First-principles data

| Crystal | Case | Method | Remark | Result |
|---|---|---|---|---|
| bare W(110) | tris(methylcyclopentadienyl)yttrium adsorbed on a full inhibitor layer of aniline (bound by aniline → C6H6N* + ½ H2; 2.7 per nm²), 1.48 nm² cell | r2SCAN+rVV10 | - | shortest distance from the molecule's H to an inhibitor's H 2.01 Å; height of the precursor's Y above the undisturbed layer's top heavy atom 1.5 Å; net Bader charge of the adsorbed molecule 0.00 e |
| methylated a-SiO2 slab modeling SiOCH, bearing 2.8 Si-CH3 groups and 1.4 OH groups per nm² | reaction O-[C3H9Si]* + Si(OH)(OtBu)3 → O-Si(OtBu)3* + [C3H9Si]OH (Si(OH)(OtBu)3 = tris(tert-butoxy)(hydroxy)silane) at a full inhibitor layer of (dimethylamino)trimethylsilane (bound by SiMe3(NMe2) + H* → SiC3H9* + C2H7N; 0.7 per nm²), 1.45 nm² cell | HSE06-D3(BJ)//r2SCAN+rVV10 | not checked against measurements; a higher saddle may lie on the way; from a constrained structure, not a true saddle; one patch of a glass that a learned potential made; the slab may have a lower form | transition-state energy (relative to the separated reactants) 2.49 eV; activation barrier (from the adsorbed state) 3.49 eV |